DFT results

adsorbate-free Si(100) with buckled Si-Si dimers in a p(2×2) arrangement, O atom (bonded to H and C) of intact adsorbed CF3COOH, adsorbate coverage of 0.85 per nm²
functional: r2SCAN on r2SCAN+rVV10 geometries
remark: at best metastable, as a reacted form is lower
Bader effective charge of oxygen in the ground state: -1.20 e
Bader charge on O in the core-hole state, including the charge of the hole: -0.72 e
core-hole-induced increase in the adsorbate's Bader electron count (overestimates CT): 0.26